Simulation summary

Task: estimate the r2SCAN ΔSCF result for an O atom (neighbours Ga at 1.84 Å (which has 4 O), In at 2.18 Å (6 O), In at 2.20 Å (5 O); 2.19 Å from the defect) at an O vacancy (charge +2; the missing O was bonded to 2 In and 1 Ga; nearest metals In at 2.0 Å, In at 2.1 Å, Ga at 2.4 Å, In at 2.9 Å and Ga at 3.4 Å) in amorphous indium-gallium oxide (2:1 In:Ga) (remark: not checked against measurements; a learned potential made the glass; includes a lasting rearrangement of the glass; without the cell's charged background, about 0.2 eV higher per unit of positive charge).
Answer: core-level O 1s binding-energy shift (relative to its element's mean in the defect-free film) 0.22 eV

Q: What does LAK ΔSCF on r2SCAN geometries give for an O atom (neighbours Ga at 1.80 Å (which has 4 O), Ga at 1.85 Å (4 O), In at 2.39 Å (6 O)) in amorphous indium-gallium oxide (1:2 In:Ga) (pristine structure from quench run 6) (remark: not checked against measurements; a learned potential made the glass)?
A: The core-level O 1s binding-energy shift (relative to its element's mean in the defect-free film) is 0.15 eV.